Calculated properties

Compound; Symmetry; Method; Formation energy per atom [eV per atom]
C4H20N18O2; P-1; r2SCAN+rVV10; -0.16